Calculations on CsH3P2O6 [P-1] with r²SCAN yield a number of electrons in occupied 2p states per O atom of 5.0 and a barycentre of the filled part of the O 2p band referenced to the valence band edge Ev of -3.09 eV. With r²SCAN, we obtain for SrZnGaGe₂ [I-4m2] a nearest-neighbour Ge–Ge distance of 2.55 angstrom, a nearest-neighbour Ga–Ge distance of 2.61 angstrom, a nearest-neighbour Zn–Ge distance of 2.61 angstrom and a nearest-neighbour Sr–Zn distance of 3.41 angstrom. Calculations on BaAu₂SbSe₄ [I222] with r2SCAN+rVV10 yield a N_5d(EF) of Ba in states/(eV·Ba atom) of 0.095, a N_5d(EF) of Au in states/(eV·Au atom) of 0.087, a N_5s(EF) of Sb in states/(eV·Sb atom) of 0.42, a N_5p(EF) of Sb in states/(eV·Sb atom) of 0.023 and a N_4p(EF) of Se in states/(eV·Se atom) of 0.42. Calculations on KCa₂BiCl₈ [P2/m] with r2SCAN+rVV10 yield a hull distance of 52 meV atom⁻¹, a cohesive energy per atom of 3.70 eV/atom, a density of 2.90 g/cm³ and a ΔHf (incl. SOC) of -2.131 eV/atom. Calculations on NiPd₂Pt [P4/mmm] with r²SCAN yield a volume magnetization μ0M of 0.39 T and a spin polarisation P(EF) of -57 %. With r²SCAN, we obtain for NbV₂Al [Fm-3m] a mean atomic volume of 15.5 Å^3/atom. Calculations on DyAgSe2 [I41md] with r²SCAN yield a number of electrons in occupied 4d states per Ag atom of 9.9, a barycentre of the filled part of the Ag 4d band referenced to the valence band edge Ev of -3.79 eV, a number of electrons in occupied 5d states per Dy atom of 1.8, a number of electrons in occupied 4p states per Se atom of 4.8 and a barycentre of the filled part of the Se 4p band referenced to the valence band edge Ev of -3.20 eV. With r²SCAN, we obtain for ullmannite (nickel antimony sulfide) a wavelength of the reflectance dip of 530 nm and a reflectivity at the bottom of the spectral dip of 43 %.